First-principles data

According to r2SCAN+U+rVV10, Mg3CuO4 (space group I4_1/acd) has a formation energy of -2.5 eV per atom. According to HSE06, Sn2PbO6 (space group P2_1/c) (carriers: electrons, level: amset-hse06, length: 40, thickness: 5, oxide: 1.5, gates: 1, supply: 1, off: -10) has a subthreshold swing of the n-type transistor of 64 mV per decade, a drain-induced barrier lowering of the n-type transistor of 24 mV/V, a mobility of electrons along the channel of 281 cm²/(V s) and a rate at which polar phonons scatter the channel's electrons of 33.3 per ps.